Computed values

When Si: silicon with 1 In and 2 Si added, in charge state +2, structure 80dcde is calculated with PBEsol, the total energy change from the initial state is 1.17 eV.